Q: What does r2SCAN+D3(BJ) give for orthorhombic NaHSe (#40) (remark: doubtful: it relaxed to a cell whose proportions differ from the given one's by over 8%)?
A: The E$_{onset}$ (α = 10 μm⁻¹) is 4.651 eV, the optical reflectivity at a wavelength of 589 nm is 10.11 %, the refractive index at 589 nm is 1.932, the k (589 nm) is 0.000, the refractive index at 193 nm is 2.258 and the k (193 nm) is 1.138.